CTi in Fm$\bar{3}$m, Ar at an interstitial site, Ar displaces one C atom and takes its lattice site, in equilibrium with Ar at 1 bar, neglecting compound formation / r2SCAN+rVV10 on rescaled r2SCAN geometries (remark: not checked against measurements; the lowest interstitial has a host atom off its site, which may take a high barrier to reach) / log₁₀ solubility of Ar (Ar/host atomic ratio) at 100 °C -132.7 / log₁₀ solubility of Ar (Ar/host atomic ratio) at 400 °C -76.2 / log₁₀ solubility of Ar (Ar/host atomic ratio) at 800 °C -49.9